When Cs2ZnPbCl6 in Fm-3m is calculated with PET-MAD-S 1.6 (machine-learned potential), the Voigt–Reuss–Hill shear modulus is 13.53 GPa, the E_VRH is 35.58 GPa, the C11 is 54.97 GPa, the C12 is 20.58 GPa, the C44 is 11.51 GPa and the νH is 0.315.